Computed values

According to DFT-r2SCAN, the V_Mo–C complex in trimolybdenum silicide [Pm-3n] (C with 1 Si and 5 Mo neighbors) has a ħω_min of the three C normal modes (frozen host) of 24 meV, a C vibrational energy ħω (middle of three modes, frozen host lattice) of 52 meV and a highest of the three localised-mode energies of carbon (frozen host) of 58 meV.